Calculated properties

Nb3CAs2 [P63/mmc], wavelength: 633, thickness: 10 | r²SCAN+rVV10, from the optical spectrum | plasma energy of the free electrons 3.49 eV
BeLiBN2 [Cm] | HSE | computed least direct gap 4.30 eV
CrSeBr [Pmmn] | HSE | computed band gap 1.08 eV
LiNaSb2Te4 [R-3m] | r²SCAN | volume 30.2 Å³/atom
Sr2GeSe4 [Ama2], temperature: 300 | Boltzmann equation in PET-MAD, on a structure that the potential relaxed and DFT didn't | share of the lattice thermal conductivity that is tunnelling between modes at 300 K by the Boltzmann equation in a learned potential 48 % | share of the heat-carrying phonons' scattering that is by four-phonon collisions at 300 K by the Boltzmann equation in a learned potential 14 % | free path beyond which half of the heat is carried at 300 K by the Boltzmann equation in a learned potential 1.3 nm
Y2SbO2 [I4/mmm] | r²SCAN, from the optical spectrum | plasma energy of the free electrons 4.77 eV
In3HgCu2 [Pmma] | a learned potential, at 300 K with vibrations, on a structure that the potential relaxed and DFT didn't | volume at 300 K with vibrations by a learned potential 20.57 Å³ per atom
Ti2HfS6 [P21/m] | HSE | computed least direct gap 1.12 eV
CaCu4Sn2 [I4/mcm] | r²SCAN, from the optical spectrum | plasma energy of the free electrons 5.01 eV
Pt2Nb [Immm], wavelength: 633, thickness: 10 | r²SCAN | least plasma energy over polarisations 3.82 eV | reflectance at 633 nm 57 % | plasmonic quality −ε1/ε2 at 633 nm 0.00 | lightness L* 78 | redness a* 2 | yellowness b* -1
Y2PaCH4 [R3m] | PBEsol, Reuss's bound at 300 K | Reuss bulk modulus at 300 K by PBEsol 104 GPa
GaAsP2O8 [P1] | r²SCAN | formation energy -2.06 eV/atom
SrBaNH [R3m] | r²SCAN+rVV10 | change of the mean refractive index with pressure 21.84 10⁻³ per GPa | largest stress-optic coefficient 28.98 per TPa | largest acousto-optic figure of merit for longitudinal sound 31.65 10⁻¹⁵ s³/kg | largest Brillouin figure n⁷p²/ρv 1359 10⁻⁹ m² s/kg
Sr2YSbO6 [P21/c] | r²SCAN | formation energy -2.94 eV/atom
SrSbS2I [P212121] | r²SCAN+rVV10 | net magnetic moment 0.00 μB/atom
TiMgBi2O6 [P21/c] | r²SCAN | formation energy -2.23 eV/atom
Nb9Pd [R-3m] | rev-vdW-DF2 | net magnetic moment 0.00 μB/atom
BiGeI [R-3m] | HSE06 with spin-orbit coupling | band gap by HSE06 with spin-orbit coupling 0.00 eV | topological band gap by HSE06 0.00 eV
SiO2H2F2 [Pbca] | the Bethe-Salpeter equation (on r²SCAN's bands) | total oscillator strength of the first bright exciton 0.24 per nm³ | height of the lowest singlet exciton above the lowest triplet 286.4 meV | best-polarised oscillator strength of the first bright exciton 0.7 per nm³ | binding energy of the lowest singlet exciton by the Bethe-Salpeter equation 1.036 eV | height of the first bright exciton above the lowest singlet 611 meV | separation of the lowest singlet from the first that isn't dark 611 meV
Cu3Zr4 [P6/mmm] | GGA-PBE | net magnetic moment 0.00 μB/atom
CdPd5CsS2 [P4/mmm], wavelength: 633, thickness: 10 | PBEsol, from the optical spectrum | plasma energy of the free electrons 2.75 eV
Ti2ScB6 [P6/mmm] | PBEsol, quasi-harmonic to first order | mean linear thermal expansion at 300 K by PBEsol 5.1 10⁻⁶/K | mean linear thermal expansion from 300 to 1000 K by PBEsol 7.2 10⁻⁶/K | mean Grüneisen parameter at 300 K by PBEsol 1.27
Si10N13 [P-6] | r²SCAN+rVV10 | computed Kane energy of the transition across the least direct gap 0.07 eV
CeNCl [P4/nmm] | r²SCAN+rVV10 | density 5.88 g/cm³ | energy above competing phases -84 meV/atom | cohesive energy 5.71 eV/atom